Computed values

Q: What does PBEsol, for the best-conducting or the mean polarisation give for BaNi2P4 (space group I4/mmm) (wavelength: 633, thickness: 10)?
A: The lowest plasmon energy for the electric field along the most conductive direction or averaged over directions is 13.86 eV.

Task: estimate the r2SCAN, for the best-conducting or the mean polarisation result for LiMgHgCd (space group F-43m) (remark: above a zero of ε1 at 1.55 eV that is too damped to count).
Answer: lowest plasmon energy for the electric field along the most conductive direction or averaged over directions 9.14 eV